DFT (r2SCAN) predicts that NaZnSb (P4/nmm) has a ΔE<sub>f</sub> of -0.41 eV per atom. PBE0 predicts that Na<sub>2</sub>SrTa<sub>2</sub>O<sub>7</sub> (I4/mmm, No. 139) has a ΔE<sub>f</sub> of -2.81 eV per atom. r2SCAN+rVV10 predicts that AgSb<sub>2</sub>Se<sub>3</sub>Cl (P2<sub>1</sub>/m, No. 11) has a ΔE<sub>f</sub> of -0.37 eV per atom. r2SCAN+rVV10 gives ThCu2P2 (P-3m1) a ΔE<sub>f</sub> of -0.87 eV per atom. DFT (r2SCAN) predicts that K4B5N5F4 (Pc) has a ΔE<sub>f</sub> of -2.02 eV per atom. hybrid DFT (HSE06) gives beta-Lu<sub>2</sub>Si<sub>2</sub>O<sub>7</sub> a ΔE<sub>f</sub> of -3.35 eV per atom. DFT (r2SCAN) gives Na<sub>2</sub>(BF<sub>4</sub>)(BH<sub>4</sub>) (Amm2, No. 38) a ΔE<sub>f</sub> of -1.76 eV per atom. DFT (r2SCAN) gives LuY<sub>3</sub>ZrIn<sub>3</sub> (P-6c2, No. 188) a ΔE<sub>f</sub> of -0.48 eV per atom. vdW-DF-cx gives paralaurionite (Pb(OH)Cl) a ΔE<sub>f</sub> of -1.21 eV per atom. As measured, Pb(OH)Cl (laurionite, Pnma) has a formation enthalpy of -110.1 kcal/mol. DFT (r2SCAN) predicts that KInCl<sub>4</sub> (Cmcm, No. 63) has a ΔE<sub>f</sub> of -1.67 eV per atom. r2SCAN+D4 predicts that HfNI (Cmcm) has a ΔE<sub>f</sub> of -1.68 eV per atom. DFT (r2SCAN) gives CuZn<sub>2</sub>GaS<sub>4</sub> (P-42m, No. 111) a ΔE<sub>f</sub> of -0.84 eV per atom. r2SCAN+rVV10 gives NiSc<sub>6</sub>Cl<sub>10</sub> (P-1, No. 2) a ΔE<sub>f</sub> of -2.12 eV per atom. DFT (r2SCAN) gives Ba2TiGeO6 (Fm-3m) a ΔE<sub>f</sub> of -2.88 eV per atom. DFT (r2SCAN) predicts that CsCdNbTe<sub>4</sub> (I-4, No. 82) has a ΔE<sub>f</sub> of -0.68 eV per atom. DFT (r2SCAN) gives TaMo (Pm-3m, No. 221) a ΔE<sub>f</sub> of -0.20 eV per atom. DFT (r2SCAN) predicts that Ra<sub>3</sub>Au (P6<sub>3</sub>22, No. 182) has a ΔE<sub>f</sub> of -0.39 eV per atom. DFT (r2SCAN) predicts that Ta<sub>2</sub>VN<sub>3</sub> (P3, No. 143) has a ΔE<sub>f</sub> of -1.29 eV per atom. r2SCAN+rVV10 gives Li<sub>2</sub>Bi (Cmcm, No. 63) a ΔE<sub>f</sub> of -0.52 eV per atom. r2SCAN+rVV10 gives Li<sub>2</sub>ThN<sub>2</sub> (P-3m1, No. 164) a ΔE<sub>f</sub> of -1.24 eV per atom. hybrid DFT (HSE06) predicts that Ra<sub>2</sub>AcTaO<sub>6</sub> (R3, No. 146) has a ΔE<sub>f</sub> of -2.99 eV per atom. r2SCAN+rVV10 gives InSnCl<sub>3</sub> (Cmcm, No. 63) a ΔE<sub>f</sub> of -1.09 eV per atom. hybrid DFT (HSE06) predicts that GaAlSb2 (I-42d) has a ΔE<sub>f</sub> of -0.27 eV per atom. DFT (r2SCAN) gives UCoC<sub>2</sub> (P4/nmm, No. 129) a ΔE<sub>f</sub> of -0.17 eV per atom.